Simulation summary

one-shot HSE06 on r2SCAN+rVV10 orbitals and geometries gives a free-standing (001) film of 6 cation layers cut from antipolar orthorhombic (Pbca) ZrO2 (indexed on a 10.1 × 5.3 × 5.1 Å cell, bare, doped with 1 Al for Zr and 1 interstitial H per 53 Å² cell, dopants in the outermost cation layer) (remark: not checked against measurements) a solution energy (taking up corundum and H2O and giving off monoclinic ZrO2) of -0.715 eV per Al.